Calculated properties

bare Mo(110) surface, reaction OctPO3H2 → C8H18O3P* + H* (by C-H scission; OctPO3H2 = octylphosphonic acid), 1.54 nm² supercell; r2SCAN+rVV10; Bader charge of the reacting Mo atom at the transition state: 0.26 e; Bader charge of the reacting C atom at the transition state: -0.24 e; Bader charge of the reacting H atom at the transition state: -0.21 e
bare W(110) surface, reaction Mo(CO)6 → Mo(CO)5* + CO* at a full inhibitor layer of bis(dimethylamino)dimethylsilane (bound by SiMe2(NMe2)2 → SiC4H12N* + C2H6N*; 1.3 per nm²), 1.48 nm² supercell; r2SCAN+rVV10 (remark: other bonds change too; the inhibitors move aside, over an unknown barrier); Bader charge of the reacting Mo atom at the transition state: 1.34 e; Bader charge of the reacting C atom at the transition state: 0.20 e